Computed values

B3PW91 gives Rb2Si2Se5 [C2/c] a calculated largest Eg near the Fermi energy of 3.835 eV and a calculated energy gap between occupied and unoccupied states of 3.835 eV.
hybrid DFT (HSE06) predicts that a neutral F vacancy in TlCrF6 [R-3] (32-atom cell) (remark: doubtful) has a calculated largest Eg near the Fermi energy of 1.372 eV.